{"formula": "Cu2CdGeS2Te2", "sg": "Ama2, no. 40", "case": "+0.8% biaxial strain in the (100) plane", "xc": "r2SCAN", "maximum first-shell bond length around germanium [angstrom]": 2.607, "strain perpendicular to the (100) plane [%]": -0.640}
{"formula": "Ge5Se7", "sg": "C2/m", "case": "+2% uniaxial strain along [100]", "xc": "r2SCAN", "maximum first-shell bond length around germanium [angstrom]": 3.324, "mean strain normal to the load axis [%]": -0.537}